First-principles data

TaZr$_{2}$Si$_{2}$ (100) (P4/mbm) (film thickness 10.2 Å) was studied in TM (remark: doubtful: it includes the strain energy of another functional's geometry), where its γ$_{surf}$ equals 3.0 J m-2.

C$_{\mathrm{N}}$ in SbN$_{2}$F$_{5}$ (Immm) (sublattice concentration 1/8) was studied in rVV10, where its M$_{tot}$ per cell equals 1 μ_B.

Within MS0, LaMg$_{2}$As$_{2}$ (11$\bar{2}$0) (P$\bar{3}$m1) (film thickness 10.9 Å) (remark: doubtful: it includes the strain energy of another functional's geometry) is found to have a γ$_{surf}$ of 0.9 J m-2.

Within HSE, Cu$_{2}$SrSe$_{2}$ (10$\bar{1}$1) (P$\bar{3}$m1) (film thickness 9.5 Å) is found to have a γ$_{surf}$ of 0.2 J m-2.

Al$_{4}$N$_{2}$PAs (R3m) was studied in HSE, where its density of electronic states g(E) within roughly 0.4 eV on either side of the Fermi level equals 0.057 states/eV per atom.

Vanadium at the molybdenum position in Rb2MoOBr5 (I4mm) (substitution level 1/4) was studied in PBEsol+DMFT, where its largest persistent d-electron local moment in the paramagnet equals 0.930 μ_B and its max. instantaneous d moment equals 1.765 μ_B.

Within r2SCAN+D4, neutral v$_{\mathrm{P}}$ (site 3 of 3) in In$_{4}$NP$_{3}$ (P3m1) (32-atom supercell, elemental reference states) (remark: doubtful) is found to have an E$_{f}$ of 2.3 eV.

The (11-20) surface of Nb4B2SnGe (P-6m2) (4.9 Å film) was studied in GGA-PBEsol (remark: doubtful), where its density of electronic states g(E) within roughly 0.2 eV on either side of the Fermi level equals 0.683 states/eV per atom.

The (10-10) surface of hexagonal ZrO (P-62m) (12.1 Å film) was studied in HISS (remark: doubtful: it includes the strain energy of another functional's geometry), where its γ$_{surf}$ equals 2.7 J m-2.

Si$_{\mathrm{C}}$ in a sheet of Nb$_{2}$CSe$_{2}$ (sublattice concentration 1/9) was studied in r²SCAN (remark: doubtful), where its substitution energy equals 1.8 eV.

Y6Sb5Se (C2/m) was studied in vdW-DF-cx, where its density of electronic states g(E) within roughly 0.4 eV on either side of the Fermi level equals 0.237 states/eV per atom.

Within GGA-PBEsol, NiPdCo$_{3}$ (11$\bar{2}$0) (R3m) (film thickness 6.4 Å) is found to have a density of electronic states g(E) within roughly 0.2 eV on either side of the Fermi level of 1.143 states/eV per atom, a spin polarisation in the vicinity of the Fermi level of -70.10 % and a largest single-site spin moment (m$_{max}$) of 1.960 μ_B.

LaCsTe$_{2}$ (R3m) was studied in PBE0, where its calculated maximum gap around the Fermi energy equals 3.185 eV and its calculated occupied-unoccupied gap equals 3.185 eV.

Within r2SCAN+rVV10, neutral Mn$_{\mathrm{Cu}}$ in MnCuSrSe$_{3}$ (P2$_{1}$/m) (24-atom supercell) is found to have a density of electronic states g(E) within roughly 0.4 eV on either side of the Fermi level of 0.408 states/eV per atom, a spin polarisation in the vicinity of the Fermi level of 91.82 %, a M$_{tot}$ per cell of 22 μ_B and a largest single-site spin moment (m$_{max}$) of 4.285 μ_B.

Ni$_{8}$CoMn$_{2}$Fe (P$\bar{3}$1m) was studied in HSE12s (remark: doubtful: the cell isn't fully relaxed), where its calculated energy band gap equals 0.0 eV.

Within r²SCAN, neutral v$_{\mathrm{Zn}}$ (site 3 of 3) in Zn$_{3}$Cd$_{2}$MgTe$_{6}$ (Pmm2) (24-atom supercell) (remark: doubtful) is found to have a M$_{tot}$ per cell of 0.296 μ_B and a largest single-site spin moment (m$_{max}$) of 0.079 μ_B.